Calculated properties

an O vacancy near the interface of Al2O3 on As-terminated In0.5Ga0.5As(001), 1.8 Å into the amorphous Al2O3 from interface 1, the upper As-terminated (001) face of In0.5Ga0.5As against Al2O3, total charge 0, reaction: the O vacancy + H2 → 2 H on its cations by r2SCAN meta-GGA (remark: one path at one site in one model; not checked against measurements) => energy of the initial state relative to the neutral site alone and H2 in the gas 0.65 eV, energy of the transition state relative to the neutral site alone and H2 in the gas 0.77 eV, energy of the final state relative to the neutral site alone and H2 in the gas -1.11 eV